Zr2TiS6 in P-31m, P-31m order with 67% unlike pairs; vdW-DF3-opt1; calculated band gap E_g: 0.49 eV
PbZn2Se2Te in P3m1, trigonal; TASK; calculated band gap E_g: 1.30 eV
Mg2Pb2P3As in C2, monoclinic, at the lattice parameters of Mg2Sn2P3As; SCAN0; calculated band gap E_g: 1.95 eV
Ir3Fe3Cu2 in Cmmm, orthorhombic, -3.6% (001) biaxial strain, out-of-plane dimension fixed; hybrid DFT (HSE06); calculated band gap E_g: 0.00 eV